compound & space group & case & theory & remark & ⁵⁵Mn isotropic hyperfine coupling constant [MHz] & dipolar part T of the ⁵⁵Mn hyperfine interaction (A∥ = a$_{iso}$ + 2T) [MHz] \\
\hline
wurtzite GaN & P63mc & B on Ga's site next to Mn on Ga's site, charge 0, spin 2, about C1 symmetry, nucleus: Mn with 4 N at 1.98 to 2.00 Å, part of the defect and with the most spin & PBEsol on HSE06 geometries & transition-metal guests' couplings missed their lab check; the orbital term is left out, and may be large & -81.6 & 15.9 \\